First-principles data

an H-containing O vacancy near the interface of Al₂O₃ on an In-terminated InP(001) surface (0.1 Å into the amorphous Al2O3 from interface 1, the upper cation-terminated (001) face of InP against Al2O3) was studied in r2SCAN (remark: one site in one model; shallow levels aren't counted; the passivant doesn't stay bonded at the defect; a nearby site is lower; a lower state of another sort isn't counted; includes a wider rearrangement of the stack), where its charge state with minimum formation energy at the InP VBM equals 3 e and its favored charge state under n-type-limit conditions, EF = EC of InP equals 1 e.